With r²SCAN, we obtain for Cd2 Mg1 O4 Zn1 (Pm, no. 6) (under +5.4% shear between [100] and [010]) a ⟨d_NN⟩ of 2.026 Å, a d_min(Mg–first shell) of 1.955 Å and a maximum distance from Mg to its first-shell neighbors of 1.993 Å.
With PBE, we obtain for L12 TaAl3 (cell parameters taken from TaIr3) a ⟨d_NN⟩ of 2.773 Å and an average distance from the Al site to its 12 nearest neighbors of 2.773 Å.
Calculations on Ge2 Pd1 Pt3 Si2 (Pm, no. 6) (under biaxial strain of +2.4% in the (001) plane, other dimensions fixed) with PBE yield a ⟨d_NN⟩ of 2.493 Å, a d_min(Si–first shell) of 2.444 Å and a maximum distance from Si to its first-shell neighbors of 3.061 Å.
Calculations on CrMoN2 (P-3m1) (on the lattice of WMoN2) with PBE yield a ⟨d_NN⟩ of 2.160 Å and an average distance from the Cr site to its 6 nearest neighbors of 2.130 Å.